Computed values

HSE predicts that FeO5PZn (P-1) has a computed widest band gap in the vicinity of the Fermi level of 3.380 eV, a computed energy of the lowest unoccupied state relative to the highest occupied state of 3.380 eV and a largest on-site spin moment of 4.102 Bohr magnetons.
r²SCAN predicts that a substitutional ruthenium impurity at the cobalt site in Fe-Co-Ni-Al compound FeCoNiAl (F-43m) (1 in 8) has a ΔE_sub of -0.01 eV.
DFT-LDA predicts that a substitutional chlorine impurity at the boron site (6-fold site) in ruthenium boride Ru2B3 (P6_3/mmc) (1 in 24) has an average DOS within approximately ±0.4 eV of the Fermi level of 0.371 states/eV per atom.
GGA-PBEsol predicts that CdHg8S4Se6Zn (C222) (remark: doubtful: it relaxed to a cell whose proportions differ from the given one's by over 8%) has a mean atomic volume of 26.7 A^3/atom.